First-principles data

Formula & System & Functional & Remark & net Bader charge on Se in the ground state [e] & Change in Se Bader charge relative to the perfect crystal [e] \\
\hline
2H-tungsten diselenide & W vacancy complexed with the H interstitial, 2H polytype, at the measured lattice, charge +1, atom: Se with 1 H at 1.49 Å and 2 W at 2.56 Å, 1.5 Å from the defect & r2SCAN & the ground state's spin is unsure & -0.15 & 0.39 \\